Relaxed structures from a DFT study of an O dangling bond (backed by two Al) near the interface of amorphous Al2O3 on monolayer MoS2

They can include metastable forms and reference structures, such as a clean host or a free molecule. Learned potentials proposed many of the starting structures, and made any amorphous part.

A reaction's end (Al60H8Mo16O94S32), relaxed in r2SCAN+rVV10:
210
Lattice="12.6898 0 0 0 10.9897 0 0 0 19.6064" pbc="T T T"
S 3.7 1.6 1.521
S 6.867 1.602 1.521
S 10.039 1.599 1.524
S 2.107 4.341 1.544
S 5.28 4.343 1.521
S 8.453 4.347 1.516
S 11.639 4.345 1.512
S 0.533 7.093 1.492
S 3.709 7.087 1.512
S 6.867 7.091 1.522
S 10.034 7.103 1.51
S 2.134 9.833 1.521
S 5.286 9.84 1.522
S 8.455 9.845 1.518
S 11.606 9.842 1.524
S 0.502 1.606 1.594
Mo 2.12 0.679 3.08
Mo 5.284 0.684 3.08
Mo 8.451 0.684 3.079
Mo 11.615 0.674 3.094
Mo 0.522 3.448 3.112
Mo 3.699 3.428 3.088
Mo 6.869 3.432 3.081
Mo 10.046 3.442 3.073
Mo 2.116 6.183 3.068
Mo 5.284 6.17 3.081
Mo 8.458 6.177 3.072
Mo 11.632 6.187 3.053
Mo 0.519 8.922 3.051
Mo 3.711 8.912 3.078
Mo 6.875 8.927 3.078
Mo 10.037 8.928 3.084
S 3.699 1.591 4.635
S 6.868 1.601 4.642
S 10.037 1.61 4.633
S 5.285 4.341 4.645
S 8.46 4.348 4.638
S 2.118 4.368 4.648
S 11.62 4.385 4.62
S 0.525 7.099 4.618
S 3.699 7.085 4.639
S 6.873 7.093 4.634
S 10.049 7.093 4.625
S 2.104 9.813 4.596
S 5.288 9.841 4.639
S 8.455 9.844 4.644
S 11.634 9.828 4.637
S 0.522 1.595 4.651
H 1.918 10.66 6.574
H 8.281 7.021 6.759
H 8.985 2.088 7.075
H 3.18 2.346 7.303
O 2.208 2.656 7.349
O 11.342 3.539 7.324
O 2.235 10.931 7.448
O 10.512 9.169 7.645
O 11.626 6.605 7.677
O 8.483 6.919 7.701
O 12.302 0.669 7.826
O 9.395 1.689 7.848
O 4.679 2.064 7.773
O 0.717 8.922 7.852
O 6.615 4.578 7.998
O 1.046 5.366 8.049
O 3.824 4.812 8.098
Al 11.978 4.916 8.108
Al 1.299 1.34 8.222
Al 11.194 2.051 8.151
Al 10.199 7.57 8.168
Al 11.96 9.896 8.21
Al 0.742 7.169 8.287
O 2.696 7.599 8.306
Al 5.218 3.63 8.396
O 4.5 9.919 8.427
Al 2.169 4.078 8.465
Al 2.485 9.404 8.46
Al 7.089 6.098 8.594
O 5.581 7.159 8.574
Al 5.116 0.638 8.691
Al 3.922 6.439 8.759
O 6.786 1.112 9.123
O 0.475 2.795 9.208
Al 8.503 1.443 9.387
Al 5.484 8.752 9.36
O 2.328 1.127 9.658
O 11.551 4.857 9.845
O 10.842 1.961 9.917
O 10.08 7.23 9.874
O 0.213 7.337 9.998
O 11.982 9.926 10
O 9.33 0.077 10.14
O 5.229 3.42 10.194
O 2.606 3.792 10.154
O 6.847 9.386 10.217
O 2.129 9.672 10.234
O 7.57 6.214 10.299
O 4.825 0.569 10.505
O 3.67 6.193 10.521
Al 1.598 2.416 10.647
O 7.994 2.607 10.635
Al 11.766 3.3 10.662
Al 11.505 6.426 10.74
Al 11.188 0.322 10.796
Al 6.174 1.954 10.859
O 4.62 8.594 10.888
Al 0.546 8.876 10.902
Al 3.092 0.167 10.951
Al 3.97 4.486 11.109
Al 8.193 10.138 11.052
Al 8.907 7.161 11.286
O 0.122 0.951 11.385
Al 3.387 7.589 11.637
Al 5.597 9.985 11.737
O 0.474 3.276 11.834
Al 6.817 5.64 11.779
O 9.133 8.859 11.779
O 7.032 0.215 11.981
O 10.543 3.558 12.022
O 2.589 1.703 12.135
Al 8.825 3.151 12.06
O 10.211 6.254 12.092
O 1.723 7.962 12.145
O 5.299 4.999 12.287
O 12.541 5.733 12.255
O 12.013 8.452 12.321
O 3.877 10.371 12.423
O 10.606 10.87 12.485
O 5.85 2.32 12.626
O 2.848 4.426 12.644
O 7.699 4.352 12.68
O 7.724 6.832 12.725
Al 0.734 1.569 12.91
Al 10.483 9.148 12.961
Al 0.98 4.461 13.097
Al 10.932 4.965 13.088
Al 0.418 7.204 13.143
O 8.809 1.835 13.208
O 6.186 9.063 13.176
O 3.984 7.168 13.318
Al 7.065 1.287 13.613
Al 3.195 2.742 13.614
Al 10.313 1.087 13.709
Al 6.073 3.859 13.692
O 1.4 0.065 13.789
Al 3.136 10.852 13.885
Al 3.357 5.637 14.022
O 11.992 1.583 14.084
O 1.466 2.886 14.138
Al 8.113 5.771 14.093
O 1.52 5.92 14.155
Al 4.898 8.429 14.165
O 12.166 4.369 14.313
O 9.638 4.832 14.32
O 9.404 8.773 14.408
O 4.325 3.928 14.483
O 3.736 1.332 14.651
O 12.025 7.165 14.689
Al 7.478 9.184 14.733
O 6.868 2.658 14.822
O 6.561 5.299 14.803
O 6.939 10.947 14.796
O 3.662 9.532 14.947
O 11.697 9.788 14.962
Al 0.267 10.964 15.117
O 9.807 0.477 15.236
Al 12.592 2.848 15.394
O 6.027 8.272 15.489
Al 0.059 5.658 15.672
O 8.489 6.623 15.696
O 3.625 5.911 15.816
Al 10.176 7.093 15.786
Al 9.914 4.349 16.041
Al 12.524 8.412 16.014
Al 10.001 9.804 15.957
Al 4.417 4.38 16.25
O 1.156 9.64 16.173
O 0.493 1.308 16.28
O 10.802 2.826 16.252
Al 4.078 1.479 16.403
O 11.022 5.654 16.445
O 8.233 9.667 16.431
O 0.683 4.135 16.48
Al 2.878 9.565 16.532
Al 7.049 0.058 16.637
Al 7.014 2.795 16.59
Al 7.104 5.555 16.585
O 0.948 7.029 16.62
Al 9.833 1.418 16.703
O 3.358 3.056 16.814
O 8.337 4.168 16.779
O 10.856 8.371 16.771
O 5.732 1.362 16.878
O 5.908 4.139 17.047
Al 2.627 6.662 17.124
O 3.02 0.245 17.195
O 8.148 1.474 17.16
Al 5.574 8.114 17.183
O 3.644 8.174 17.329
O 10.54 0.005 17.556
Al 1.977 3.859 17.625
Al 1.374 0.817 17.711
O 6.347 6.698 17.672
O 5.937 9.831 17.681
O 2.622 5.33 18.212
H 5.409 10.269 18.357
H 10.144 10.68 18.376
O 1.553 2.401 18.569
H 12.379 10.529 18.556
O 0.602 10.729 18.79
H 1.05 2.397 19.405

A reaction's end (Al60H8Mo16O94S32), relaxed in r2SCAN+rVV10:
210
Lattice="12.6898 0 0 0 10.9897 0 0 0 19.6064" pbc="T T T"
S 3.566 1.707 1.492
S 6.729 1.708 1.486
S 9.9 1.706 1.49
S 1.961 4.444 1.518
S 11.499 4.448 1.484
S 5.139 4.45 1.488
S 8.314 4.452 1.481
S 0.393 7.199 1.462
S 3.567 7.193 1.482
S 6.726 7.2 1.491
S 9.897 7.21 1.477
S 1.989 9.944 1.484
S 5.149 9.946 1.489
S 8.314 9.949 1.485
S 11.469 9.951 1.485
S 0.357 1.712 1.56
Mo 1.979 0.789 3.046
Mo 5.148 0.79 3.047
Mo 8.311 0.79 3.043
Mo 6.73 3.538 3.047
Mo 9.904 3.547 3.043
Mo 1.975 6.288 3.039
Mo 5.145 6.277 3.049
Mo 8.316 6.282 3.037
Mo 11.494 6.29 3.024
Mo 0.375 9.031 3.019
Mo 3.569 9.021 3.044
Mo 6.736 9.033 3.049
Mo 9.9 9.039 3.05
Mo 11.474 0.778 3.061
Mo 3.559 3.535 3.057
Mo 0.379 3.552 3.085
S 0.383 1.698 4.621
S 3.564 1.696 4.601
S 6.73 1.707 4.607
S 9.893 1.715 4.599
S 5.147 4.448 4.612
S 1.978 4.47 4.622
S 8.318 4.455 4.603
S 11.476 4.489 4.595
S 0.385 7.206 4.586
S 3.559 7.193 4.606
S 6.735 7.197 4.604
S 9.909 7.201 4.589
S 1.961 9.926 4.561
S 5.147 9.947 4.606
S 11.493 9.936 4.606
S 8.317 9.951 4.611
H 1.975 10.634 6.579
H 8.34 6.969 6.744
H 9.055 1.94 7.039
H 3.211 2.318 7.3
O 11.4 3.502 7.321
O 2.243 2.626 7.359
O 2.29 10.898 7.458
O 11.666 6.578 7.678
O 8.523 6.881 7.691
O 10.557 9.145 7.653
O 12.357 0.636 7.837
O 4.72 2.022 7.78
O 9.459 1.631 7.856
O 0.765 8.893 7.863
O 6.643 4.54 7.991
O 3.856 4.773 8.113
Al 12.017 4.888 8.101
O 1.085 5.337 8.062
Al 1.35 1.303 8.235
Al 11.249 2.019 8.158
Al 10.238 7.543 8.16
Al 12.007 9.866 8.22
Al 0.788 7.14 8.293
O 2.738 7.564 8.322
Al 5.252 3.59 8.398
O 4.542 9.877 8.44
Al 2.2 4.042 8.483
Al 2.537 9.371 8.468
Al 7.127 6.058 8.581
O 5.62 7.12 8.583
Al 5.16 0.596 8.696
Al 3.963 6.399 8.768
O 6.835 1.055 9.125
O 0.517 2.764 9.222
Al 8.549 1.402 9.386
Al 5.527 8.712 9.372
O 2.368 1.095 9.678
O 11.591 4.831 9.842
O 10.887 1.93 9.926
O 10.116 7.209 9.869
O 0.257 7.312 10.005
O 12.028 9.896 10.012
O 9.377 0.049 10.17
O 5.27 3.38 10.198
O 2.642 3.755 10.173
O 6.899 9.336 10.22
O 2.179 9.644 10.242
O 7.619 6.156 10.285
O 4.868 0.533 10.511
O 3.723 6.154 10.533
O 8.029 2.578 10.621
Al 1.633 2.379 10.668
Al 11.812 3.275 10.66
Al 11.547 6.403 10.728
Al 11.232 0.29 10.815
Al 6.213 1.912 10.864
O 4.67 8.559 10.906
Al 0.603 8.851 10.905
Al 3.14 0.135 10.967
Al 4.011 4.443 11.119
Al 8.227 10.104 11.056
Al 8.938 7.122 11.273
O 0.163 0.92 11.405
Al 3.447 7.545 11.653
O 0.508 3.248 11.845
Al 6.86 5.581 11.763
O 9.154 8.819 11.792
Al 5.642 9.939 11.764
O 7.07 0.168 11.99
Al 8.868 3.114 12.042
O 10.579 3.545 12.016
O 10.267 6.252 12.087
O 1.785 7.928 12.146
O 2.626 1.665 12.159
O 5.345 4.949 12.29
O 12.589 5.711 12.26
O 12.083 8.432 12.334
O 3.924 10.341 12.445
O 10.667 10.809 12.516
O 5.903 2.274 12.632
O 7.752 4.312 12.688
O 2.888 4.399 12.659
O 7.753 6.787 12.702
Al 0.77 1.524 12.936
Al 10.523 9.076 12.922
Al 1.024 4.43 13.106
Al 10.984 4.945 13.069
Al 0.486 7.178 13.14
O 8.859 1.793 13.173
O 6.244 9.012 13.198
O 4.036 7.131 13.339
Al 7.127 1.241 13.624
Al 3.228 2.702 13.64
Al 10.349 1.045 13.724
Al 6.115 3.809 13.695
O 1.429 0.014 13.814
Al 3.174 10.814 13.91
Al 3.405 5.6 14.038
O 12.032 1.538 14.114
O 1.499 2.863 14.145
Al 8.123 5.74 14.083
O 1.565 5.899 14.17
Al 4.955 8.39 14.191
O 12.208 4.355 14.317
O 9.703 4.895 14.318
O 9.606 8.586 14.432
O 4.368 3.886 14.492
O 3.759 1.295 14.687
O 12.107 7.19 14.71
O 6.931 2.62 14.82
O 6.584 5.258 14.802
Al 7.533 9.125 14.781
O 7.006 10.893 14.806
O 3.745 9.513 14.975
O 9.788 0.469 15.223
O 11.763 9.756 15.173
Al 0.327 10.956 15.182
Al 12.635 2.828 15.415
Al 10.2 7.102 15.512
O 6.079 8.231 15.519
Al 0.106 5.639 15.68
O 8.496 6.625 15.67
O 3.679 5.873 15.83
Al 9.98 4.351 16.042
Al 12.684 8.392 16.032
Al 10.116 9.926 16.138
O 1.289 9.609 16.184
O 0.621 1.325 16.278
O 10.865 2.828 16.252
Al 4.483 4.341 16.258
Al 4.13 1.445 16.442
O 11.049 5.708 16.396
O 8.325 9.601 16.411
O 0.731 4.13 16.492
Al 7.149 0.037 16.649
Al 7.091 2.762 16.589
Al 7.16 5.53 16.583
Al 2.995 9.556 16.576
O 1.012 6.999 16.656
Al 9.954 1.366 16.769
O 3.418 3.031 16.837
O 8.399 4.163 16.761
O 10.912 8.257 16.85
O 5.797 1.323 16.877
O 5.976 4.103 17.05
Al 2.706 6.632 17.148
O 8.223 1.458 17.156
Al 5.653 8.082 17.22
O 3.076 0.222 17.271
O 3.728 8.14 17.359
O 10.666 10.967 17.516
Al 2.03 3.833 17.634
O 6.419 6.659 17.697
O 6.038 9.796 17.702
Al 1.397 0.793 17.757
H 10.737 7.959 17.753
O 2.679 5.302 18.231
H 5.553 10.231 18.413
H 12.159 10.795 18.39
O 1.598 2.392 18.596
O 0.412 10.772 18.713
H 1.019 2.416 19.381

A reaction's end (Al60H8Mo16O94S32), relaxed in r2SCAN+rVV10:
210
Lattice="12.6898 0 0 0 10.9897 0 0 0 19.6064" pbc="T T T"
S 3.594 1.646 1.515
S 6.76 1.645 1.514
S 9.93 1.644 1.52
S 1.995 4.387 1.539
S 5.172 4.388 1.515
S 8.343 4.391 1.51
S 11.527 4.39 1.509
S 0.421 7.138 1.491
S 3.6 7.13 1.507
S 6.759 7.137 1.519
S 9.922 7.148 1.508
S 2.022 9.879 1.521
S 5.181 9.883 1.516
S 8.343 9.886 1.516
S 11.49 9.887 1.525
S 0.392 1.659 1.587
Mo 2.01 0.731 3.073
Mo 5.176 0.728 3.073
Mo 8.341 0.727 3.074
Mo 11.506 0.721 3.09
Mo 0.411 3.496 3.108
Mo 3.59 3.474 3.082
Mo 6.76 3.476 3.075
Mo 9.935 3.486 3.069
Mo 2.006 6.228 3.064
Mo 5.176 6.215 3.076
Mo 8.347 6.22 3.069
Mo 11.521 6.231 3.051
Mo 0.403 8.966 3.053
Mo 3.604 8.955 3.071
Mo 6.766 8.97 3.077
Mo 9.925 8.973 3.082
S 0.415 1.643 4.648
S 3.594 1.636 4.627
S 6.759 1.644 4.636
S 9.925 1.655 4.627
S 2.01 4.412 4.644
S 5.176 4.385 4.64
S 8.349 4.391 4.633
S 11.507 4.429 4.619
S 0.415 7.142 4.616
S 3.59 7.13 4.633
S 6.763 7.135 4.633
S 9.939 7.137 4.622
S 1.994 9.863 4.586
S 5.177 9.886 4.634
S 8.344 9.889 4.643
S 11.521 9.876 4.636
H 1.961 10.639 6.574
H 8.338 6.983 6.762
H 9.059 2.034 7.074
H 3.219 2.339 7.3
O 2.247 2.646 7.345
O 11.38 3.531 7.324
O 2.289 10.915 7.444
O 10.55 9.164 7.644
O 11.654 6.601 7.681
O 8.521 6.904 7.71
O 12.352 0.656 7.822
O 4.72 2.05 7.768
O 0.759 8.913 7.846
O 9.461 1.667 7.867
O 6.647 4.569 8.002
O 1.076 5.357 8.046
O 3.856 4.8 8.099
Al 12.006 4.913 8.107
Al 1.347 1.322 8.215
Al 11.262 2.049 8.173
Al 10.232 7.57 8.179
Al 12.001 9.887 8.208
Al 0.779 7.161 8.287
O 2.735 7.586 8.305
Al 5.252 3.617 8.395
O 4.551 9.902 8.43
Al 2.199 4.068 8.463
Al 2.531 9.39 8.46
Al 7.127 6.086 8.603
O 5.621 7.147 8.58
Al 5.16 0.623 8.687
Al 3.962 6.426 8.759
O 6.83 1.089 9.117
O 0.5 2.776 9.196
Al 8.546 1.419 9.392
Al 5.536 8.74 9.37
O 2.368 1.118 9.656
O 11.578 4.858 9.844
O 10.886 1.948 9.937
O 10.111 7.247 9.889
O 0.252 7.331 9.995
O 12.024 9.917 9.995
O 9.371 0.059 10.159
O 5.258 3.403 10.191
O 2.627 3.776 10.153
O 6.902 9.361 10.238
O 2.174 9.665 10.229
O 7.608 6.205 10.307
O 4.865 0.558 10.501
O 3.709 6.176 10.519
Al 1.617 2.395 10.643
O 8.025 2.59 10.633
Al 11.783 3.307 10.672
Al 11.54 6.432 10.745
Al 11.229 0.303 10.807
Al 3.133 0.158 10.949
Al 6.207 1.939 10.859
O 4.665 8.579 10.894
Al 0.589 8.871 10.898
Al 3.997 4.465 11.106
Al 8.242 10.121 11.083
Al 8.941 7.166 11.308
O 0.174 0.922 11.387
Al 3.434 7.569 11.637
O 0.496 3.259 11.831
Al 6.844 5.628 11.781
O 9.176 8.854 11.842
Al 5.64 9.964 11.751
O 7.066 0.195 11.994
O 10.563 3.562 12.024
O 2.62 1.686 12.139
Al 8.848 3.144 12.059
O 10.249 6.257 12.096
O 1.774 7.954 12.136
O 12.581 5.725 12.245
O 5.325 4.982 12.286
O 12.064 8.443 12.309
O 3.919 10.363 12.425
O 10.65 10.854 12.498
O 5.877 2.299 12.626
O 2.88 4.402 12.638
O 7.717 4.336 12.681
O 7.747 6.818 12.734
Al 0.765 1.555 12.911
Al 10.56 9.134 13.017
Al 1.012 4.452 13.088
Al 10.956 4.967 13.089
Al 0.474 7.194 13.129
O 8.834 1.826 13.201
O 6.221 9.042 13.192
O 4.023 7.147 13.32
Al 7.095 1.268 13.62
Al 3.219 2.725 13.615
Al 10.332 1.074 13.709
Al 6.096 3.839 13.69
O 1.428 0.051 13.799
Al 3.165 10.841 13.88
Al 3.395 5.614 14.019
O 12.015 1.572 14.085
O 1.489 2.877 14.134
Al 8.121 5.756 14.103
O 1.567 5.9 14.145
Al 4.928 8.409 14.173
O 12.193 4.372 14.303
O 9.651 4.831 14.31
O 4.347 3.907 14.486
O 9.484 8.674 14.467
O 3.758 1.314 14.663
O 12.11 7.18 14.664
O 6.891 2.64 14.823
O 6.569 5.277 14.807
Al 7.508 9.162 14.761
O 6.966 10.926 14.806
O 3.673 9.51 14.94
O 11.73 9.78 14.924
Al 0.274 10.98 15.109
O 9.793 0.459 15.219
Al 12.609 2.859 15.384
O 6.046 8.261 15.507
Al 0.078 5.671 15.66
O 8.479 6.601 15.716
O 3.659 5.893 15.818
Al 10.145 7.156 15.76
Al 9.931 4.374 16.034
Al 12.557 8.404 15.993
Al 10.056 9.826 16.028
O 10.824 2.846 16.228
O 1.163 9.662 16.231
O 0.525 1.324 16.262
Al 4.441 4.358 16.253
Al 4.104 1.461 16.415
O 11.029 5.7 16.398
O 8.27 9.646 16.433
O 0.697 4.144 16.476
Al 2.902 9.55 16.522
Al 7.092 0.044 16.649
Al 7.045 2.779 16.59
Al 7.116 5.537 16.594
O 0.988 7.032 16.619
Al 9.873 1.425 16.685
O 3.375 3.036 16.822
O 8.36 4.159 16.78
O 10.915 8.373 16.776
O 5.759 1.341 16.888
O 8.183 1.466 17.148
O 5.93 4.114 17.053
Al 2.659 6.641 17.12
O 3.036 0.224 17.212
Al 5.596 8.101 17.2
O 3.662 8.165 17.336
O 10.598 0.028 17.484
Al 1.987 3.844 17.621
Al 1.381 0.802 17.686
O 6.349 6.673 17.686
O 5.973 9.813 17.697
H 11.365 10.894 18.074
O 2.64 5.312 18.212
H 5.456 10.255 18.38
O 1.54 2.38 18.559
O 0.372 10.856 18.726
H 0.536 9.94 18.952
H 1.029 2.384 19.391

A reaction's end (Al60H8Mo16O94S32), relaxed in r2SCAN+rVV10:
210
Lattice="12.6898 0 0 0 10.9897 0 0 0 19.6064" pbc="T T T"
S 6.763 1.649 1.514
S 9.932 1.648 1.52
S 3.596 1.65 1.515
S 1.997 4.39 1.54
S 5.175 4.392 1.515
S 8.346 4.395 1.511
S 11.529 4.394 1.509
S 0.423 7.142 1.491
S 3.602 7.133 1.507
S 6.762 7.14 1.519
S 9.925 7.151 1.508
S 2.025 9.883 1.521
S 5.184 9.887 1.516
S 8.346 9.89 1.516
S 11.492 9.891 1.525
S 0.394 1.662 1.587
Mo 2.012 0.735 3.073
Mo 5.179 0.731 3.073
Mo 8.344 0.731 3.074
Mo 11.509 0.724 3.091
Mo 0.413 3.499 3.109
Mo 3.592 3.478 3.082
Mo 6.762 3.479 3.075
Mo 9.937 3.489 3.07
Mo 2.009 6.232 3.064
Mo 5.178 6.218 3.076
Mo 8.349 6.224 3.069
Mo 11.523 6.234 3.051
Mo 0.406 8.969 3.053
Mo 3.607 8.959 3.07
Mo 6.768 8.974 3.077
Mo 9.928 8.977 3.082
S 0.417 1.647 4.648
S 3.596 1.64 4.627
S 6.761 1.648 4.636
S 9.928 1.658 4.628
S 2.012 4.416 4.644
S 5.179 4.389 4.64
S 8.351 4.395 4.634
S 11.51 4.432 4.619
S 0.418 7.145 4.616
S 3.593 7.134 4.633
S 6.765 7.139 4.633
S 9.941 7.141 4.622
S 1.997 9.866 4.585
S 5.18 9.889 4.634
S 8.347 9.893 4.643
S 11.524 9.88 4.636
H 1.963 10.639 6.573
H 8.337 6.986 6.762
H 9.062 2.041 7.077
H 3.22 2.339 7.3
O 2.248 2.646 7.344
O 11.38 3.531 7.323
O 2.29 10.915 7.443
O 10.55 9.165 7.643
O 11.653 6.602 7.681
O 8.521 6.905 7.71
O 12.353 0.656 7.821
O 4.72 2.05 7.767
O 0.759 8.913 7.846
O 9.463 1.668 7.868
O 6.647 4.57 8.002
O 1.076 5.357 8.046
O 3.856 4.8 8.098
Al 12.006 4.913 8.107
Al 1.348 1.322 8.214
Al 11.264 2.05 8.174
Al 10.232 7.571 8.179
Al 12.001 9.888 8.207
Al 0.779 7.161 8.286
O 2.735 7.586 8.304
Al 5.252 3.617 8.395
O 4.553 9.902 8.43
Al 2.199 4.068 8.463
Al 2.531 9.389 8.459
Al 7.128 6.086 8.604
O 5.622 7.147 8.58
Al 5.161 0.623 8.687
Al 3.963 6.427 8.758
O 6.831 1.088 9.117
O 0.5 2.776 9.194
Al 8.547 1.419 9.392
Al 5.537 8.74 9.37
O 2.368 1.118 9.655
O 11.577 4.858 9.844
O 10.887 1.948 9.938
O 10.111 7.249 9.889
O 0.252 7.331 9.994
O 12.025 9.917 9.994
O 9.371 0.059 10.159
O 5.258 3.402 10.191
O 2.626 3.775 10.152
O 6.904 9.36 10.24
O 2.174 9.664 10.228
O 7.608 6.206 10.307
O 4.865 0.558 10.5
O 3.708 6.176 10.518
Al 1.615 2.394 10.643
O 8.025 2.589 10.633
Al 11.782 3.308 10.673
Al 11.539 6.433 10.745
Al 11.23 0.303 10.807
Al 3.134 0.159 10.948
Al 6.207 1.939 10.859
O 4.666 8.579 10.894
Al 0.59 8.871 10.897
Al 3.997 4.464 11.105
Al 8.244 10.121 11.085
Al 8.941 7.168 11.31
O 0.176 0.922 11.386
Al 3.434 7.569 11.636
O 0.496 3.258 11.831
Al 6.844 5.629 11.781
O 9.178 8.855 11.846
Al 5.641 9.963 11.751
O 7.067 0.195 11.995
O 10.562 3.562 12.025
O 2.62 1.686 12.138
Al 8.848 3.144 12.059
O 10.249 6.256 12.096
O 1.775 7.953 12.135
O 12.58 5.724 12.244
O 5.325 4.982 12.286
O 12.064 8.442 12.309
O 3.919 10.363 12.424
O 10.65 10.856 12.497
O 5.877 2.299 12.626
O 2.88 4.402 12.637
O 7.717 4.337 12.681
O 7.747 6.819 12.735
Al 0.765 1.555 12.91
Al 10.564 9.138 13.023
Al 1.012 4.452 13.088
Al 10.955 4.968 13.09
Al 0.474 7.193 13.129
O 8.833 1.827 13.201
O 6.221 9.042 13.193
O 4.023 7.147 13.32
Al 7.094 1.268 13.62
Al 3.219 2.725 13.614
Al 10.331 1.076 13.709
Al 6.096 3.839 13.689
O 1.428 0.052 13.799
Al 3.164 10.841 13.879
Al 3.395 5.614 14.019
O 12.015 1.572 14.084
O 1.488 2.877 14.133
Al 8.12 5.757 14.103
O 1.567 5.9 14.144
Al 4.927 8.409 14.173
O 12.193 4.371 14.303
O 9.651 4.832 14.31
O 4.347 3.907 14.486
O 9.482 8.674 14.469
O 3.757 1.314 14.662
O 12.108 7.178 14.663
O 6.889 2.64 14.823
O 6.568 5.277 14.807
Al 7.507 9.162 14.761
O 6.966 10.926 14.806
O 3.672 9.509 14.94
O 11.729 9.777 14.915
Al 0.272 10.979 15.107
O 9.793 0.458 15.218
Al 12.609 2.858 15.384
O 6.045 8.261 15.507
Al 0.076 5.67 15.66
O 8.478 6.601 15.718
O 3.658 5.893 15.818
Al 10.145 7.156 15.76
Al 9.93 4.374 16.034
Al 12.557 8.403 15.99
Al 10.053 9.825 16.027
O 10.822 2.846 16.227
O 1.16 9.661 16.228
O 0.523 1.323 16.262
Al 4.441 4.357 16.253
Al 4.103 1.461 16.414
O 11.028 5.7 16.399
O 8.268 9.646 16.434
O 0.697 4.143 16.476
Al 2.9 9.549 16.521
Al 7.09 0.044 16.65
Al 7.044 2.779 16.59
Al 7.115 5.537 16.595
O 0.987 7.031 16.618
Al 9.872 1.425 16.685
O 3.375 3.036 16.822
O 8.358 4.159 16.781
O 10.915 8.374 16.774
O 5.758 1.341 16.888
O 8.183 1.465 17.148
O 5.929 4.114 17.054
Al 2.657 6.641 17.119
O 3.034 0.223 17.211
Al 5.594 8.101 17.2
O 3.66 8.165 17.335
O 10.598 0.027 17.482
Al 1.986 3.844 17.621
Al 1.379 0.802 17.685
O 6.347 6.673 17.686
O 5.971 9.813 17.697
H 11.364 10.892 18.073
O 2.639 5.312 18.212
H 5.454 10.255 18.381
O 1.54 2.38 18.559
O 0.372 10.855 18.724
H 0.539 9.941 18.957
H 1.028 2.383 19.39
